## Li$_2$Nb$_2$O$_3$Te$_3$ (#146)
SevenNet-l3i5 (machine-learned potential) results
formation energy: -1.29 eV per atom

## Co-Ni-Cu compound CoNi$_2$Cu (#187)
r2SCAN results
remark: doubtful: it includes the strain energy of another functional's geometry
formation energy: 0.03 eV per atom

## RuIn2 (Fddd)
MACE-MPA-0 (machine-learned potential) results
formation energy: 0.08 eV per atom

## Y-Sc-Mg compound Y$_3$ScMg$_4$ (#229)
PET-OMat-S (machine-learned potential) results
formation energy: -0.08 eV per atom

## MgCd2Zn3O6 (Cm)
PBEsol results
formation energy: -1.52 eV per atom

## GaAlO$_3$ (gallium aluminum oxide) (#146)
MACE-MPA-0 (machine-learned potential) results
formation energy: -2.57 eV per atom

## SiC (#51)
PET-OMAD-S (machine-learned potential) results
remark: doubtful: it relaxed to a cell whose proportions differ from the given one's by over 8%
formation energy: 0.49 eV per atom
measured: SiC (phase not stated): formation enthalpy = -65.3 kJ/mol (298 K, marked uncertain)

## HoCr2Fe4As6 (Cmcm)
PBE results
formation energy: -0.19 eV per atom

## HfZr$_3$O$_8$ (hafnium zirconium oxide) (#21)
r2SCAN results
formation energy: -3.72 eV per atom

## Mg$_4$Al$_6$O$_{12}$S (#217)
AM05 results
formation energy: -2.77 eV per atom

## Heusler Rh$_2$MnSi
PBE results
formation energy: -0.54 eV per atom

## CrMoCN (#8)
PBEsol results
formation energy: -0.22 eV per atom